Within HSE, tetragonal Rb2ZnFe2S4 (space group P4_2/nnm) is found to have a calculated smallest valence-to-conduction band separation at the same k-point of 2.80 eV.
monoclinic NaMn2O3(OH) (space group Pc) was studied in r2SCAN+U+rVV10, where its atomic volume equals 10 A^3/atom.
Within r2SCAN with independent particles and HSE06's gap, at long wavelengths, triclinic barium pyrosulfate (BaS2O7) (space group P-1) (gap: HSE06, wavelength: 589, thickness: 500) is found to have a static refractive index in the independent-particle approximation of 1.51 and a long-wavelength birefringence in the independent-particle approximation of 0.017.
Ca2InTaO6 (space group P21/c) was studied in HSE, where its atomic volume equals 12 A^3/atom.